crystal & system & functional & remark & energy change on moving the solute from a substitutional site in bulk Al$_3$Sc to the segregation site [eV] \\
\hline
Mn on a grain-boundary Sc site in L12 Al$_3$Sc (Σ11 symmetric tilt, plane (113), axis [1$\bar{1}$0]) & substitutional at the most compressed Sc site, one solute per 1.11 nm² & DFT (r2SCAN) & not checked against measurements & -0.04 \\